Simulation summary

| Compound | Symmetry | Method | Remark | Result |
|---|---|---|---|---|
| Zn2VIO7 | Pc | r2SCAN | signs depend on the cell's orientation | electro-optic coefficient r51 -4.01 pm/V; electro-optic coefficient r42 -3.00 pm/V; electro-optic coefficient r23 -2.96 pm/V; electro-optic coefficient r33 -2.14 pm/V; electro-optic coefficient r31 -2.05 pm/V; electro-optic coefficient r21 1.78 pm/V |
| Cu2InAlSe2S2 | P1 | r2SCAN | signs depend on the cell's orientation | electro-optic coefficient r41 1.52 pm/V; electro-optic coefficient r52 1.51 pm/V; electro-optic coefficient r63 1.50 pm/V; electro-optic coefficient r51 -1.28 pm/V; electro-optic coefficient r11 -1.22 pm/V; electro-optic coefficient r13 -1.21 pm/V |
| BaMgO2 | P3_121 | r2SCAN | signs depend on the cell's orientation | electro-optic coefficient r11 -3.64 pm/V; electro-optic coefficient r41 -0.09 pm/V |
| La2SeSF2 | P4mm | r2SCAN | signs depend on the cell's orientation | electro-optic coefficient r13 -0.90 pm/V; electro-optic coefficient r33 0.75 pm/V; electro-optic coefficient r51 -0.35 pm/V |
| Mg3GeTe4 | I-42m | r2SCAN and r2SCAN+rVV10 | signs depend on the cell's orientation | electro-optic coefficient r41 0.57 pm/V; electro-optic coefficient r63 -0.41 pm/V |
| Na3ReO5 | P3_121 | r2SCAN | signs depend on the cell's orientation | electro-optic coefficient r41 1.20 pm/V; electro-optic coefficient r11 0.06 pm/V |
| Ca4MgAl2Si3O14 | P1 | r2SCAN | signs depend on the cell's orientation | electro-optic coefficient r53 0.81 pm/V; electro-optic coefficient r33 0.75 pm/V; electro-optic coefficient r31 0.57 pm/V; electro-optic coefficient r23 0.45 pm/V; electro-optic coefficient r12 0.42 pm/V; electro-optic coefficient r43 -0.38 pm/V |
| Ga5O7(OH) | P6_3mc | r2SCAN | signs depend on the cell's orientation | electro-optic coefficient r33 0.73 pm/V; electro-optic coefficient r13 0.35 pm/V; electro-optic coefficient r51 0.23 pm/V |
| HfSnSi2O7 | C2 | r2SCAN | signs depend on the cell's orientation | electro-optic coefficient r41 11.7 pm/V; electro-optic coefficient r61 -9.80 pm/V; electro-optic coefficient r22 -5.91 pm/V; electro-optic coefficient r43 -2.44 pm/V; electro-optic coefficient r32 -2.32 pm/V; electro-optic coefficient r12 -2.29 pm/V |
| Sr3Ga3Ge2NbO14 | P321 | r2SCAN | signs depend on the cell's orientation | electro-optic coefficient r11 0.60 pm/V; electro-optic coefficient r41 0.13 pm/V |
| Zn4B6O13 | I-43m | r2SCAN | signs depend on the cell's orientation | electro-optic coefficient r41 0.13 pm/V |
| Cu2ZnHfS4 | I-42m | r2SCAN | signs depend on the cell's orientation | electro-optic coefficient r41 -2.67 pm/V; electro-optic coefficient r63 -1.97 pm/V |
| YAsO3 | R3m | r2SCAN | signs depend on the cell's orientation | electro-optic coefficient r22 -3.37 pm/V; electro-optic coefficient r33 -3.06 pm/V; electro-optic coefficient r13 1.20 pm/V; electro-optic coefficient r51 0.75 pm/V |
| Ge2P2S6 | Pc | r2SCAN and r2SCAN+rVV10 | signs depend on the cell's orientation | electro-optic coefficient r53 -0.90 pm/V; electro-optic coefficient r42 -0.84 pm/V; electro-optic coefficient r13 0.65 pm/V; electro-optic coefficient r31 0.12 pm/V |
| ordered CdSe0.5S0.5 | I-42d | r2SCAN and r2SCAN+rVV10 | signs depend on the cell's orientation | electro-optic coefficient r41 3.52 pm/V; electro-optic coefficient r63 3.50 pm/V |
| MgZnSe2 | R3m | r2SCAN and r2SCAN+rVV10 | signs depend on the cell's orientation | electro-optic coefficient r22 1.48 pm/V; electro-optic coefficient r33 -1.21 pm/V; electro-optic coefficient r13 0.90 pm/V; electro-optic coefficient r51 0.69 pm/V |
| Ag2CdSnS4 | Pc | r2SCAN and r2SCAN+rVV10 | signs depend on the cell's orientation | electro-optic coefficient r11 -4.39 pm/V; electro-optic coefficient r21 2.29 pm/V; electro-optic coefficient r62 1.91 pm/V; electro-optic coefficient r31 1.89 pm/V; electro-optic coefficient r53 1.50 pm/V; electro-optic coefficient r23 1.07 pm/V |
| ordered CdSe0.25S0.75 | Pmn2_1 | r2SCAN and r2SCAN+rVV10 | signs depend on the cell's orientation | electro-optic coefficient r33 3.19 pm/V; electro-optic coefficient r23 -1.65 pm/V; electro-optic coefficient r13 -1.64 pm/V; electro-optic coefficient r51 -1.57 pm/V; electro-optic coefficient r42 -1.56 pm/V |
| Ca4GeS5 | I4 | r2SCAN | signs depend on the cell's orientation | electro-optic coefficient r33 -8.50 pm/V; electro-optic coefficient r51 -7.99 pm/V; electro-optic coefficient r41 1.35 pm/V; electro-optic coefficient r13 -1.19 pm/V |
| ordered ZnTe0.5Se0.5 | Cm | r2SCAN and r2SCAN+rVV10 | signs depend on the cell's orientation | electro-optic coefficient r11 -3.09 pm/V; electro-optic coefficient r23 2.56 pm/V; electro-optic coefficient r42 2.54 pm/V; electro-optic coefficient r53 1.80 pm/V; electro-optic coefficient r31 1.80 pm/V; electro-optic coefficient r33 -1.35 pm/V |
| Ag3SiF7 | Cm | r2SCAN | signs depend on the cell's orientation | electro-optic coefficient r31 3.87 pm/V; electro-optic coefficient r11 1.51 pm/V; electro-optic coefficient r21 -1.30 pm/V; electro-optic coefficient r23 1.01 pm/V; electro-optic coefficient r51 -0.95 pm/V; electro-optic coefficient r53 0.67 pm/V |
| Pb2NbO2(SeO3)2Cl | P2_1 | r2SCAN | signs depend on the cell's orientation | electro-optic coefficient r22 7.32 pm/V; electro-optic coefficient r32 2.44 pm/V; electro-optic coefficient r12 1.67 pm/V; electro-optic coefficient r43 1.03 pm/V; electro-optic coefficient r61 0.78 pm/V; electro-optic coefficient r63 0.69 pm/V |
| SrCaLaBiO6 | Pc | r2SCAN | signs depend on the cell's orientation | electro-optic coefficient r13 2.95 pm/V; electro-optic coefficient r23 -2.91 pm/V; electro-optic coefficient r11 2.55 pm/V; electro-optic coefficient r31 -2.30 pm/V; electro-optic coefficient r42 -2.11 pm/V; electro-optic coefficient r51 1.78 pm/V |
| ordered Mg0.125Zn0.875O | Cm | r2SCAN | signs depend on the cell's orientation | electro-optic coefficient r11 3.61 pm/V; electro-optic coefficient r21 -1.81 pm/V; electro-optic coefficient r31 -1.78 pm/V; electro-optic coefficient r62 -1.49 pm/V; electro-optic coefficient r53 -1.48 pm/V; electro-optic coefficient r42 -0.11 pm/V |
| SrZnO2 | Pna2_1 | r2SCAN | signs depend on the cell's orientation | electro-optic coefficient r33 -2.08 pm/V; electro-optic coefficient r13 1.34 pm/V; electro-optic coefficient r51 1.03 pm/V; electro-optic coefficient r23 0.85 pm/V; electro-optic coefficient r42 0.82 pm/V |
| Ge3Te2Se | P3m1 | r2SCAN and r2SCAN+rVV10 | signs depend on the cell's orientation | electro-optic coefficient r51 30.7 pm/V; electro-optic coefficient r22 -13.8 pm/V; electro-optic coefficient r13 7.59 pm/V; electro-optic coefficient r33 6.32 pm/V |
| LN-type ZnSnO3 | - | r2SCAN | signs depend on the cell's orientation | electro-optic coefficient r13 -2.21 pm/V; electro-optic coefficient r33 -0.99 pm/V; electro-optic coefficient r51 -0.88 pm/V; electro-optic coefficient r22 0.18 pm/V |
| 4H-ZnSe | - | r2SCAN | signs depend on the cell's orientation | electro-optic coefficient r33 -2.76 pm/V; electro-optic coefficient r13 1.32 pm/V; electro-optic coefficient r51 1.30 pm/V |
| Zr3SnO8 | P-43m | r2SCAN | signs depend on the cell's orientation | electro-optic coefficient r41 3.08 pm/V |
| Y2VO4(AsO4) | I-4m2 | r2SCAN | signs depend on the cell's orientation | electro-optic coefficient r13 -1.10 pm/V; electro-optic coefficient r51 0.02 pm/V |
| CsSmSiS4 | P212121 | r2SCAN and r2SCAN+rVV10 | signs depend on the cell's orientation | electro-optic coefficient r52 0.67 pm/V; electro-optic coefficient r41 0.30 pm/V; electro-optic coefficient r63 0.27 pm/V |
| Nd3CuSiS7 | P6_3 | r2SCAN | signs depend on the cell's orientation | electro-optic coefficient r33 -1.17 pm/V; electro-optic coefficient r13 0.26 pm/V; electro-optic coefficient r51 -0.04 pm/V; electro-optic coefficient r41 0.03 pm/V |